| crystal | system | functional | remark | exit angle of the scattered Ar from the surface normal [deg] | scattering angle of reflected Ar relative to the incident direction [deg] |
|---|---|---|---|---|---|
| rearranged form of amorphous SiO2 with F | one impact of a neutral 25 eV Ar atom, incident along the normal, aimed at a point 0.1 Å from the highest atom, which is F, on a line that passes 0.10 Å from F 0.8 Å above the top and 1.02 Å from Si 0.4 Å below the top, slab at 0 K | r2SCAN molecular dynamics | not checked against measurements; the slab is thin for this impact; one trajectory, not a mean; a learned potential made the glass | 45 | 135 |
| clean MgO(100) surface | one impact of a neutral 25 eV Ar atom, incident along the normal, aimed at a point 0.1 Å from the middle of the widest gap between the top atoms, on a line that passes 1.40 Å from O at the top and 1.45 Å from Mg at the top, slab at 0 K | r2SCAN molecular dynamics | not checked against measurements; one trajectory, not a mean | 8 | 172 |